{"compound": "Li2SiSe3", "space_group": "No. 9", "method": "Boltzmann equation in r2SCAN+rVV10", "r2SCAN BTE coherent share of κ_lat at 300 K [%]": 2.85, "ratio of maximum to minimum directional lattice thermal conductivity at 300 K from the Boltzmann transport equation with the r2SCAN functional": 1.35, "minimum over directions of the lattice thermal conductivity κ_l at 300 K from r2SCAN Boltzmann transport [W/m-K]": 3.32, "mean relative phonon linewidth at 300 K (BTE, r2SCAN) [%]": 1.71, "average κ_L at 300 K (BTE, r2SCAN) [W/m-K]": 3.78}
{"compound": "Ni2BiBP2O10", "space_group": "No. 11", "system": "temperature: 300, grain: 20, mass of: Bi, mass: 59.0", "method": "Boltzmann equation in r2SCAN+U, with Bi's mass set to 59", "mean relative phonon linewidth at 300 K (BTE, r2SCAN+U, one element's mass changed) [%]": 2.30, "fraction of κ_L due to wave-like tunneling at 300 K from the r2SCAN+U Boltzmann transport equation with one element's atomic mass altered [%]": 12.88, "proportion of heat-carrying phonon scattering caused by 4-phonon interactions at 300 K (Peierls-Boltzmann equation, r2SCAN with a Hubbard U correction, one element assigned a different mass) [%]": 8.5, "phonon mean free path at 50% cumulative lattice thermal conductivity at 300 K (BTE, r2SCAN+U, one element's mass changed) [nm]": 30.1}
{"compound": "Ag5SbS4", "space_group": "No. 9", "method": "r2SCAN+rVV10", "shear elastic modulus [GPa]": 14, "E [GPa]": 37}
{"compound": "Sc2SeS2", "space_group": "Immm", "method": "DFT-r2SCAN", "formation energy per atom [eV atom⁻¹]": -2.11}
{"compound": "ordered Mg0.75Zn0.25Se", "space_group": "No. 215", "method": "G₀W₀@r2SCAN", "theoretical smallest vertical QP gap minus fundamental QP gap (G₀W₀ without e–h interaction) [eV]": 0.00}
{"compound": "CdLi2O2", "space_group": "No. 164", "method": "Boltzmann equation in r2SCAN", "r2SCAN BTE coherent share of κ_lat at 300 K [%]": 5.57, "ratio of maximum to minimum directional lattice thermal conductivity at 300 K from the Boltzmann transport equation with the r2SCAN functional": 1.31, "minimum over directions of the lattice thermal conductivity κ_l at 300 K from r2SCAN Boltzmann transport [W/m-K]": 5.49, "mean relative phonon linewidth at 300 K (BTE, r2SCAN) [%]": 3.61, "average κ_L at 300 K (BTE, r2SCAN) [W/m-K]": 6.64}
{"compound": "Bi4Te3S3", "space_group": "R3m", "method": "DFT-r2SCAN", "r2SCAN λ_ep at 0.05 e⁻/atom doping": 0.48, "logarithmic average phonon frequency ω_log at a doping of 0.05 electrons per atom in r2SCAN [meV]": 6.8, "superconducting critical temperature T_c at an electron doping of 0.05 per atom (anisotropic theory, r2SCAN) [K]": 0.7, "SC transition temperature (r2SCAN, electron-doped, 0.05 e⁻/atom) [K]": 0.6}
{"compound": "In3AsSe3", "space_group": "No. 8", "method": "AMSET without the carriers' screening of phonons (r2SCAN's bands fitted to HSE06's, with spin-orbit coupling)", "μ_e (AMSET, 600 K) [cm²/(V s)]": 131, "AMSET-calculated power factor (PF) at 600 K, maximised over electron concentration [μW/(cm K²)]": 3.7, "AMSET thermopower at n = 10¹⁹ cm⁻³ and T = 600 K [μV K⁻¹]": -145, "maximum n-type thermoelectric figure of merit at 600 K for an assumed κ_L": 0.18, "AMSET-calculated n-type mobility at 600 K along the axis with the second-highest mobility [cm²/(V s)]": 138, "inverse electron lifetime due to polar phonons in the impurity-free crystal at 600 K [per ps]": 96.3}
{"compound": "Ga8SbAs7", "space_group": "F-43m", "method": "DFT-r2SCAN", "net magnetic moment μ [μB per atom]": 0.00}
{"compound": "In3Mg2Y(131) surface", "space_group": "No. 65", "method": "DFT-r2SCAN", "surface energy σ [J/m^2]": 0.80}
{"compound": "Pr3CdN", "space_group": "I4/mcm", "system": "no spin", "method": "DFT-r2SCAN", "mean atomic volume [A^3/atom]": 26.1}
{"compound": "AlSmCaO4", "space_group": "No. 107", "system": "temperature: 300", "method": "DFT-HSE06", "lattice contribution to the thermal conductivity at 300 K, maximum over all directions (Boltzmann transport, HSE06) [W/m-K]": 6.61, "Tr(κ_L)/3 of the isotope-pure crystal at 300 K from the phonon Boltzmann equation with HSE06 [W/m-K]": 6.22, "4-phonon scattering normalised by total scattering for heat-transporting modes at 300 K (phonon Boltzmann equation, HSE06 hybrid DFT) [%]": 11.9, "thermal-conductivity-weighted median phonon mean free path at 300 K from HSE06 BTE calculations [nm]": 18.4, "lattice thermal conductivity along the a axis at 300 K from the Boltzmann transport equation with HSE06 [W/m-K]": 6.61, "lattice contribution to the thermal conductivity along b at 300 K (Boltzmann transport, HSE06 hybrid functional) [W/m-K]": 6.61}
{"compound": "GaScS3", "space_group": "No. 36", "method": "HSE06+D3", "formation energy per atom [eV atom⁻¹]": -1.41}
{"compound": "Cu2ZnGeTe2S2", "space_group": "C2", "system": "temperature: 300, mass of: S, mass: 79.0", "method": "Boltzmann equation in r2SCAN+rVV10, with S's mass set to 79", "relative coherence contribution to the lattice thermal conductivity at 300 K (BTE, r2SCAN, one element's mass changed) [%]": 1.57, "Γ_4ph/Γ_total of heat-carrying phonons at 300 K (r2SCAN, BTE, mass of one element changed) [%]": 11.4, "phonon MFP at 50% κ_L accumulation at 300 K from the r2SCAN BTE with the atomic mass of one element modified [nm]": 118.1, "κ_ph,a (300 K, r2SCAN BTE, modified mass for one atomic species) [W/m-K]": 6.22, "phonon thermal conductivity along the b axis at T = 300 K from r²SCAN Boltzmann transport calculations with the mass of one atomic species modified [W/m-K]": 6.15, "κ_L along c at 300 K (r2SCAN BTE, mass of one atomic species changed) [W/m-K]": 6.34}
{"compound": "BiGa2P", "space_group": "No. 122", "method": "Boltzmann equation in the hybrid HSE06", "coherence (tunnelling) conductivity normalised to total κ_L at 300 K (HSE06 + BTE) [%]": 0.65, "average phonon linewidth as a percentage of frequency at 300 K from a BTE calculation at the HSE06 level [%]": 0.46}
{"compound": "Ga2Zr4S", "space_group": "No. 12", "method": "DFT-r2SCAN", "D_calc [g/cm^3]": 6.52, "energy relative to the most stable decomposition products [meV/atom]": 30, "atomisation energy per atom [eV atom⁻¹]": 5.44, "total DOS at the Fermi energy [per eV per atom]": 0.69}